First-principles data

Compound  Space group  Case  Functional  Valence band maximum below the vacuum level [eV]
ordered In$_{0.25}$Ga$_{0.75}$P$_{0.25}$As$_{0.75}$(11$\bar{2}$0)  R3m  slab thickness = 6.1 Å  HSEsol+SOC  5.50